crystal; method; r(Sn–P) for the bond formed in the first product [Å]; Sn–P Mayer bond order in the first product (new bond); Hirshfeld partial charge on the Sn atom of the first product [e]; newly formed H–C bond distance in product 2 [Å]; Mayer bond order between the newly bonded H and C atoms in the second product
the gas-phase protolysis Sn(CH3)4 + PH3 → Sn(CH3)3(PH2) + CH4; ωB97X-D3(BJ); 2.49; 0.96; 0.46; 1.10; 1.00